Task: estimate the r2SCAN result for tetragonal ZrSnSe2S2 (P-4) (under 1.5 GPa pressure).
Answer: computed minimum direct energy gap 1.355 eV

Task: estimate the HSE06 result for trigonal AgLi2IrH6 (P-3m1) (+1% isotropic strain within the (0001) plane).
Answer: computed minimum direct energy gap 3.869 eV

Q: What does HSE06 give for RuAl2 (Fddd) (+3.6% uniaxial strain along [010], other dimensions held)?
A: The computed minimum direct energy gap is 1.678 eV, the total energy per atom referenced to zero strain is 17.35 meV atom⁻¹ and the uniaxial stress (+ tensile, − compressive) is 10.76 GPa.

Q: What does HSE06 give for tetragonal HgPbSe2 (P-4m2)?
A: The computed minimum direct energy gap is 1.167 eV.

Task: estimate the DD-PBE0 result for triclinic cadmium pyrosulfate (P-1).
Answer: computed minimum direct energy gap 8.928 eV

Task: estimate the HSE06+D3 result for trigonal ordered In0.625Ga0.375Te0.5Se0.5 (P3m1) (under 4 GPa pressure).
Answer: computed minimum direct energy gap 0.770 eV

Q: What does B3PW91 give for NaInCr2O8 (C2/m)?
A: The computed minimum direct energy gap is 4.257 eV.

Task: estimate the B1WC result for tetragonal GaBN2 (P-4m2) (uniaxial [110] strain of +2%, laterally clamped).
Answer: computed minimum direct energy gap 4.687 eV